MgCa5Te5S (space group Cm, No. 8), (100)-plane biaxial strain: -1.5% by DFT-HSE06 -> longest distance from Ca to its first shell of neighbours 3.297 Å, strain normal to the (100) plane 1.072 %